First-principles data

otherwise H-saturated Si(110), reaction SiHCl3(g) → SiHCl2* + Cl* (dissociative adsorption) at two bonded surface atoms (bare Si and bare Si), 1.25 nm² cell; rev-vdW-DF2//r²SCAN+rVV10 (remark: not checked against measurements); adsorption energy prior to reaction, negative for binding: -0.38 eV; reaction energy ΔE, separated reactants → product: -2.21 eV
hydroxylated α-cristobalite SiO$_2$(101) with 4.9 single silanols per nm², reaction O-SiMe2(NMe2)* + iPrOH → O-SiMe2(OiPr)* + HNMe2 (co-reactant's ligand exchange; following O-H* + SiMe2(NMe2)2 → O-SiMe2(NMe2)* + HNMe2; the grafted Si is bonded to one O of the surface), 1.63 nm² cell; ωB97M-V//r²SCAN+rVV10 (remark: not checked against measurements); adsorption energy prior to reaction, negative for binding: -0.91 eV; energy change on going from the separated reactants to the separated products: -0.45 eV; reaction energy from separated reactants to separated products, best site found: -0.51 eV; energy of the adsorbed products relative to the separated reactants, before desorption: -0.86 eV; energy needed to release the adsorbed product into the gas phase: 0.41 eV
adsorbate-free NiAl(110), etch step HCl(g) → Cl (on 1 Al and 2 Ni) + H (on 1 Al and 1 Ni) (HCl breaking its H-Cl bond), 0.92 nm² cell; rev-vdW-DF2//r²SCAN+rVV10 (remark: not checked against measurements); pre-reaction adsorption energy, negative for a bound state: -0.23 eV; ΔE$_{rxn}$ (separated reactants → product): -1.13 eV
otherwise H-covered 4H-SiC(0001) with bilayer steps, reaction NH3(g) → NH2* + H* (dissociative adsorption; NH2 goes to the Si atom and H to the C atom) at an atom of a step's edge and the lower terrace's nearest (bare C and bare Si), 2.62 nm² cell; RPBE//r²SCAN+rVV10 (remark: not checked against measurements); adsorption energy prior to reaction, negative for binding: -0.02 eV; reaction energy ΔE, separated reactants → product: -3.30 eV
otherwise H-covered Ge(001)-2×1, reaction AsH3(g) → AsH2* + H* (dissociative adsorption) at the two atoms of one dimer (bare Ge and bare Ge), 2.56 nm² cell; rev-vdW-DF2//r²SCAN+rVV10 (remark: not checked against measurements); adsorption energy prior to reaction, negative for binding: -0.61 eV; reaction energy ΔE, separated reactants → product: -1.54 eV
a-Si$_3$N$_4$ (4.3 F nm⁻², 4.3 NH nm⁻²), etch step (*N)2SiF2 + HF(g) → (*N)SiF3 + *NH (HF breaking the Si-N back bond; once the site has reacted with 1 HF), at the Si that starts bonded to F at 1.58, F at 1.58, N at 1.72 and N at 1.74 Å, whose 1.72 Å bond breaks, 1.16 nm² cell; rev-vdW-DF2//r²SCAN+rVV10 (remark: not checked against measurements; one patch of a glass that a learned potential made; one site of one small amorphous model; the surface is metastable, as it has a lower form); pre-reaction adsorption energy (negative = favorable): -0.41 eV; net energy change from non-interacting reactants to product at the preferred site among those tested: -1.30 eV
stepped silicon (001)-(2×1) surface, rebonded SB edge structure, all other surface sites capped by H, reaction SiHCl3(g) → SiHCl2* + Cl* (dissociative adsorption; SiHCl2 goes to the Ge atom and Cl to the Si atom) at two neighbouring rebonded atoms at a step's foot (bare Si and bare Ge), 4.73 nm² cell; r²SCAN+rVV10 (remark: not checked against measurements); adsorption energy prior to reaction, negative for binding: -0.39 eV; reaction energy ΔE, separated reactants → product: -2.29 eV